Calculated properties

optB88-vdW//rev-vdW-DF2 run on N2H4(ads) → 2 NH2(ads) on Mo(321) with 6.3 preadsorbed I atoms per nm², slab area 1.11 × 10⁻¹⁴ cm² per cell (remark: the same calculation in rev-vdW-DF2 missed its lab check on clean surfaces' barriers; the barrier may be too high, as the path starts above the reactants' lowest state) finished: intrinsic activation energy of the surface step, from the adsorbed reactant = 0.83 eV, reverse activation energy relative to the separately adsorbed products = 3.49 eV, ΔΔE_TS (covered − clean, each vs. gas phase) = 1.09 eV
r2SCAN+rVV10//rev-vdW-DF2 run on cyclo[CCCHCH(O)CH]* → CHCCCHCHO* on Rh(100) (remark: the same calculation in rev-vdW-DF2 missed its lab check) finished: intrinsic activation energy of the surface step, from the adsorbed reactant = 1.24 eV
r2SCAN+rVV10//rev-vdW-DF2 run on the reaction Ni(CO)4* → Ni(CO)3* + CO* on Ni/Si-terminated NiSi(111) precovered with 4.3 I per nm², 1.16 nm² cell (remark: the same calculation in rev-vdW-DF2 missed its lab check on clean surfaces' barriers) finished: intrinsic activation energy of the surface step, from the adsorbed reactant = 0.36 eV, transition-state energy relative to the gas-phase reactant = -0.08 eV
optB88-vdW//rev-vdW-DF2 run on surface reaction HCOOH_ads → HCOO_ads + H_ads on Ru(0001) with 5.9 × 10¹⁴ cm⁻² of preadsorbed Cl, periodic surface cell of 1.02 square nanometres (remark: the same calculation in rev-vdW-DF2 missed its lab check on clean surfaces' barriers) finished: intrinsic activation energy of the surface step, from the adsorbed reactant = 0.42 eV, reverse activation energy relative to the separately adsorbed products = 1.07 eV, ΔΔE_TS (covered − clean, each vs. gas phase) = 0.02 eV
optB88-vdW//rev-vdW-DF2 run on reaction Mo((CH3)3CNH2)((CH3)3CN)(NH)* → Mo((CH3)3CN)(NH)* + (CH3)3CNH2* on Mo/N-terminated β-Mo2N(001) (remark: the same calculation in rev-vdW-DF2 missed its lab check) finished: intrinsic activation energy of the surface step, from the adsorbed reactant = 0.50 eV
rev-vdW-DF2 run on the reaction Al(CH3CH(CH2)CH3)(CH3O)* → Al(CH3O)* + CH3CH(CH2)CH3* on Al-terminated D023-ZrAl3(110) (remark: this method missed its lab check) finished: intrinsic activation energy of the surface step, from the adsorbed reactant = 0.92 eV
optB88-vdW//rev-vdW-DF2 run on reaction SiH2I2* → SiHI2* + H* on Si-terminated IrSi(011) (axes b < a < c) precovered with 4.4 PF3 per nm², periodic surface cell of 1.57 square nanometres (remark: the same calculation in rev-vdW-DF2 missed its lab check on clean surfaces' barriers; the barrier may be too low, as DFT didn't follow the whole path) finished: intrinsic activation energy of the surface step, from the adsorbed reactant = 1.47 eV, transition-state energy relative to the gas-phase reactant = 0.94 eV
RPBE//rev-vdW-DF2 run on reaction Al(Me-amd)(C2H5)* → Al(Me-amd)* + C2H5* on Al/Cu-terminated η2-CuAl(001) (axes b < c < a), Me-amd: N,N'-dimethylacetamidinate (remark: a much lower path may exist) finished: intrinsic activation energy of the surface step, from the adsorbed reactant = 1.04 eV
r2SCAN+rVV10//rev-vdW-DF2 run on the reaction Co(iPr-dad)2* → Co(iPr-dad)* + iPr-dad* on Co/Si-terminated CoSi(100) precovered with 15.4 Si per nm², 1.56 nm² cell, iPr-dad: 1,4-diisopropyl-1,4-diazabutadiene (remark: the same calculation in rev-vdW-DF2 missed its lab check on clean surfaces' barriers; the surface itself rearranges; an adsorbed state may be short-lived; the barrier may be far too high, as the path may not begin at the reactant's lowest pose; the energy of spin polarization is rev-vdW-DF2's; the layer is metastable; only an estimate, as no saddle converged; the slab's lower magnetic state isn't used) finished: intrinsic activation energy of the surface step, from the adsorbed reactant = 0.39 eV
rev-vdW-DF2 run on breakdown of CHOH already adsorbed on iridium (100) into CH* and OH* (remark: this method missed its lab check) finished: intrinsic activation energy of the surface step, from the adsorbed reactant = 0.45 eV
RPBE//rev-vdW-DF2 run on CH3NC(CH2)N* dissociation to CH2CN* + CH3N* on NiAl(100)-Al finished: intrinsic activation energy of the surface step, from the adsorbed reactant = 1.14 eV
RPBE//rev-vdW-DF2 run on bond cleavage in SiI3OCH3* to yield CH3O* and SiI3* on the Si-terminated HfSi(210) slab (bulk cell with b < c < a) (remark: an adsorbate has partly split; the path may rise further; it probably has a faster way to split; only an estimate, as no saddle converged) finished: intrinsic activation energy of the surface step, from the adsorbed reactant = 0.37 eV
rev-vdW-DF2 run on CH3CH(CH3)NC(CH3)N* → CH3CH(CH3)NCCH3* + N* step on a θ-CuAl2(101) slab with mixed Al/Cu termination (remark: this method missed its lab check; the surface itself rearranges) finished: intrinsic activation energy of the surface step, from the adsorbed reactant = 1.06 eV
r2SCAN+rVV10//rev-vdW-DF2 run on reaction Ru(tmm)(CO)3* → Ru(tmm)(CO)2* + CO* on Al-terminated RuAl(100) precovered with 1.9 tmm per nm², 1.61 nm² cell, tmm: trimethylenemethane (remark: the same calculation in rev-vdW-DF2 missed its lab check on clean surfaces' barriers) finished: intrinsic activation energy of the surface step, from the adsorbed reactant = 0.31 eV, transition-state energy relative to the gas-phase reactant = -1.37 eV
RPBE//rev-vdW-DF2 run on elementary step H2* → 2 H* on the Al/Ir-terminated (110) surface of IrAl bearing 4.9 preadsorbed I per nm², periodic surface cell of 1.02 square nanometres (remark: it may split as it lands) finished: intrinsic activation energy of the surface step, from the adsorbed reactant = 1.29 eV
RPBE//rev-vdW-DF2 run on reaction HfH(NH2)CpCl* → HfH(NH2)Cl* + (Cp)* on Hf/N-terminated HfN(100) finished: intrinsic activation energy of the surface step, from the adsorbed reactant = 1.85 eV
rev-vdW-DF2 run on WOF3* → WOF2* + F* on O-precovered, Si-terminated tetragonal WSi2(112) (12.9 O/nm²), periodic surface cell of 1.24 square nanometres (remark: this method missed its lab check on clean surfaces' barriers; the surface itself rearranges; the layer rearranges into a higher form than its reference, and a lower one may exist; may include a further rebuilding of the surface; a reactant or product has no intact minimum; further bonds break past the saddle) finished: intrinsic activation energy of the surface step, from the adsorbed reactant = 0.03 eV
rev-vdW-DF2 run on cyclo[CCCCHCH](a) → CCHCHCC(a) step on a Ti5Si3(0001) slab with mixed Si–Ti termination (remark: this method missed its lab check; the program warned about an electronic state) finished: intrinsic activation energy of the surface step, from the adsorbed reactant = 1.37 eV